DFT results

We ran PBEsol+DMFT on CrMn2Ir (space group Fm-3m) and found that its largest lasting moment of a d shell in the paramagnet is 4.004 μB and its largest instantaneous moment of a d shell is 4.151 μB.
When CsMgIrCl6 (space group P312) is calculated with PET-MAD-S 1.6 (machine-learned potential) (remark: without LO-TO splitting), the top optical phonon is 314 cm-1.